Calculated properties

compound; space group; case; method; largest spin moment on one atom [μB]
Cs2K2OsO4; C2/m; (010) surface, 6.4 Å film; r2SCAN; 0.888